Formula  Space group  System  Theory  Result  measured
Al2 Au2 Ce1  #129  (103) surface  DFT-r2SCAN  work function 3.9 eV  -
ilmenite-type NaNbO3  R-3  -  r2SCAN+rVV10  ΔHf -2.8 eV/atom  NaNbO3 (Pbcm): formation enthalpy = -1315.9 kJ/mol, or -2.7277 eV/atom (298 K)
Ca2 Cu2 Ga1  #71  (001) surface  DFT-r2SCAN  work function 2.1 eV  -
Li1 Ni2 Sn1  #225  -  DFT-r2SCAN  calculated bandgap energy 0.0 eV  -